Simulation summary

## Au₃Cu₅ (space group Cmmm, #65), silver-for-copper substitution (Ag_Cu) (site 1 of 3), 1 of 20 replaced
DFT (r2SCAN) results
density of states within about 0.4 eV of the Fermi energy: 0.276 states/eV per atom